According to WC, a Ge substitutional on B (site 1 of 2) in Fe2B2O5 (P-1, #2) (1 out of 8) has an electronic density of states near the Fermi level (within about 0.4 eV) of 0.299 states/eV per atom, a spin polarization near EF of -94.46 %, a total spin magnetic moment of the cell of 32.99 μ_B and a highest spin magnetic moment among all atomic sites of 3.614 μ_B.

According to r²SCAN, the neutral N vacancy (next to 2 Hf and 4 Ti) in Hf3TiN4 (P4/mmm, #123) (32-atom simulation cell) has an electronic density of states near the Fermi level (within about 0.4 eV) of 0.334 states/eV per atom.

According to r²SCAN, the (100) surface of In5P2As3 (C2) (9.5 Å film) has a valence band maximum below the vacuum level of 4.75 eV.

According to r2SCAN+SOC, ZrTi2N3 (P-3m1, #164) has an electronic density of states near the Fermi level (within about 0.4 eV) of 0.378 states/eV per atom.

At the GGA-PBEsol level, the neutral Si vacancy in Ni6BSi2 (P31m, #157) (27 atoms per supercell, pure elements as reference) shows a ΔEf of 3.12 eV.

At the BLYP level, a Ta substitutional on Ti in antiperovskite Ti3AlC (1 out of 24) (remark: doubtful: it includes the strain energy of another functional's geometry) shows an energy of substitution of 0.69 eV.

At the r2SCAN+SOC level, HfTiMoSi6 (P2) shows an electronic density of states near the Fermi level (within about 0.4 eV) of 0.269 states/eV per atom.

At the rMS-RPBEl level, a (11-20) thin film of HfTe (~7 Å thick, outermost Te replaced by Se) shows an EA of 3.30 eV.

At the HSE level, a TaPt8(001) slab (I4/mmm, #139) (thickness t = 5.9 Å) shows a work function of 5.30 eV.

At the r²SCAN level, the neutral Si vacancy (site 3 of 7) in Si7Ge4Sn3 (Cm, #8) (42 atoms per supercell, pure elements as reference) (remark: doubtful) shows a ΔEf of 1.70 eV.

According to GGA-PBEsol, Zn3Cd2S3Se2 (Immm) has a formation energy of -0.47 eV per atom.

According to r²SCAN, a Na substitutional on Ga in wurtzite GaN (1 out of 18) has a reflectivity R(λ = 589 nm) of 12.96 %, an index of refraction n for 589 nm light of 2.097, an optical extinction coefficient at a wavelength of 589 nm of 0.214 and an index of refraction n for 193 nm light of 2.712.